Calculated properties

Y2PdAs2 (space group P63mc), (11-20) surface, 4.2 Å film | HISS (remark: doubtful: this k-mesh is coarse for a metal) | E_vac − E_VBM: 4.78 eV
CoTeO3 (space group Pnma), (001) surface, 10.5 Å film | HSE06 (remark: not the ground state) | E_vac − E_VBM: 6.54 eV
orthorhombic BaSnS₃ (barium tin sulfide) (space group Pnma), (010) facet, 5.9 Å thick film | r²SCAN | E_vac − E_VBM: 5.82 eV
monoclinic CsBC₂F₈ (space group P2₁/m), (010) facet, 7.5 Å thick film | HSE06 | E_vac − E_VBM: 8.67 eV
triclinic InAlSe₂ (indium aluminum selenide) (space group P1̄), (010) facet, 5.0 Å thick film | TM | E_vac − E_VBM: 5.23 eV
KLi2AsBr6 (space group R-3), (11-20) surface, 10.0 Å film | HSEsol | E_vac − E_VBM: 7.26 eV
tetragonal Pb₃SnSe₄ (lead tin selenide) (space group P4/mmm), (110) facet, 6.1 Å thick film | LDA | E_vac − E_VBM: 4.62 eV
orthorhombic Pb₅S₂SeTe₂ (space group Imm2), (010) facet, 9.3 Å thick film | r²SCAN | E_vac − E_VBM: 4.67 eV
Mg2ZnTe3 (space group Cc), (010) surface, 20.1 Å film | r²SCAN | E_vac − E_VBM: 5.93 eV
BeZn3Te4 (space group I-42m), (100) surface, 11.9 Å film | HISS | E_vac − E_VBM: 6.25 eV
orthorhombic Zn₃S₂Se (space group Cmc2₁), (110) facet, 3.8 Å thick film | r²SCAN | E_vac − E_VBM: 6.42 eV
monoclinic Cd₅STe₄ (space group Cm), (010) facet, 6.8 Å thick film | PBEsol | E_vac − E_VBM: 5.35 eV
hexagonal SnAt₂ (space group P6₃mc), isolated sheet, 1 monolayer | PBEsol | E_vac − E_VBM: 5.43 eV
cubic Ba₂PoMnO₆ (space group Fm3̄m), (110) facet, 5.8 Å thick film | HSE06 (remark: not the ground state) | E_vac − E_VBM: 5.92 eV
trigonal Rb₂LiRhBr₆ (rubidium lithium rhodium bromide) (space group P3̄m1), (101̄0) facet, 6.3 Å thick film | TM | E_vac − E_VBM: 5.27 eV
orthorhombic Al₄InP₄As (space group Imm2), (010) facet, 7.9 Å thick film | PBEsol | E_vac − E_VBM: 5.17 eV
rhombohedral Mg₂HgZn₂Se₅ (magnesium mercury zinc selenide) (space group R3m), (112̄0) facet, 4.1 Å thick film | r²SCAN | E_vac − E_VBM: 6.06 eV
monoclinic Hf₂SSe₃ (space group P2/m), isolated sheet, 2 layers thick | HSE06+D3 | E_vac − E_VBM: 6.21 eV
monoclinic Ta₂W₂MoS₁₀ (tantalum tungsten molybdenum sulfide) (space group Cm), isolated sheet, 1 monolayer | N12 | E_vac − E_VBM: 5.61 eV
trigonal AlGa₃PAs₃ (space group P3m1), (112̄0) facet, 7.9 Å thick film | PBEsol | E_vac − E_VBM: 5.37 eV
monoclinic Al₃InAs₃Sb (space group Cm), (010) facet, 10.4 Å thick film | r²SCAN+D3(BJ) | E_vac − E_VBM: 5.39 eV
orthorhombic SnS (tin sulfide) (space group P2₁2₁2₁), (001) facet, 8.3 Å thick film | WC (remark: doubtful: the cells may differ in a second way, such as a distortion that only some of them made, so their differences needn't come from the stated change) | E_vac − E_VBM: 4.94 eV; vs expt.: SnS (Pnma): ionisation energy 4.71 eV (single crystal, 300 K, XPS)
double perovskite CaHe₂ZrF₆, (110) facet, 6.0 Å thick film | HSE06 | E_vac − E_VBM: 10.63 eV
RhTaO4 (space group P2/c), (001) surface, 7.7 Å film | r²SCAN | E_vac − E_VBM: 5.96 eV